Calculated properties

Formula	Space group	System	Method	Remark	Result
Au-for-Te substitution in a freestanding 2H-phase MoTe2 monolayer	-	-	HSE06	such values missed their lab check	transition level above valence band (+1/0) 0.44 eV; transition level below conduction band (+1/0) 1.13 eV; transition level relative to the vacuum level (+1/0) -4.77 eV; transition level above valence band (0/-1) 1.04 eV; transition level below conduction band (0/-1) 0.53 eV; transition level relative to the vacuum level (0/-1) -4.17 eV
alpha-trisilicon tetranitride	-	chromium-on-silicon substitution (Cr_{Si}), at the 6c position, 4 × N at ⟨d⟩ = 1.74 Å	G₀W₀@r²SCAN + r²SCAN relaxation energies	less sure for a partly filled d or f shell; a charge may not be stable; the carriers may be the host's own; the host's gap may be too narrow; a doubtful quasiparticle; not converged with the cell's size; not checked against measurements	transition level above valence band (+2/+1) 0.23 eV
SrAg	Pnma, #62	r2SCAN-relaxed structure, b < c < a	r²SCAN + Boltzmann transport with a constant mean free path	not checked against measurements	transverse orbital magnetoresistance Δρ/ρ (averaged over three axes, with field times mean free path at 100 T nm) 2.9 %; transverse orbital magnetoresistance Δρ/ρ (averaged over three axes, with field times mean free path at 1000 T nm) 57 %; longitudinal orbital magnetoresistance Δρ/ρ (averaged over three axes, with field times mean free path at 100 T nm) 1.2 %; longitudinal orbital magnetoresistance Δρ/ρ (averaged over three axes, with field times mean free path at 1000 T nm) 21 %
W_6/ML-WS2 (ML = monolayer)	-	most stable of the structures adsorbed flat	r²SCAN+rVV10	-	shortest W-W distance within the cluster 2.25 Å; shortest distance to a surface S atom 2.38 Å; net Bader charge on the cluster 1.49 e; net Hirshfeld spin moment on the cluster 0.4 μB; adhesion energy against the free cluster frozen in this shape (positive if bound) 5.43 eV
gaseous InMe2(OAc)	-	name: (acetato)dimethylindium	PBE0-D3(BJ)//ωB97X-D3(BJ)	not checked against measurements	vertical ionization energy 9.45 eV; adiabatic ionization energy 8.50 eV; adiabatic electron affinity (the anion is rearranged) 0.26 eV; anion vertical detachment energy (the anion is rearranged) 1.74 eV
HCOOH adsorbed on Rh(211) precovered with 1.7 hfac per nm²	-	1.78 nm² cell, hfac: hexafluoroacetylacetonate	r²SCAN+rVV10//rev-vdW-DF2	the same calculation in rev-vdW-DF2 missed its lab check on clean surfaces; the search may have missed a lower arrangement of the layer; the slab's lower magnetic state isn't used	adsorption energy (negative if bound) -1.37 eV
L12 PdCu3	Pm-3m	-	r2SCAN	not checked against measurements	Fermi surface area summed over both spins 37.8 Å⁻²; mean Fermi velocity 8.55 ×10⁵ m/s; density of states at the Fermi level 0.387 states/(eV atom)
gas-phase dissociation SiMe2(NH2) → SiMe(NH2) + CH3	-	-	ωB97M-V//ωB97X-D3(BJ)	not checked against measurements	bond dissociation energy at 0 K 1.97 eV